## the gas-phase abstraction SiH(N(CH3)2)3 + Cl → Si(N(CH3)2)3 + HCl
r2SCAN-D4//ωB97X-D3(BJ) results
reaction enthalpy at 298 K: -55.3 kJ/mol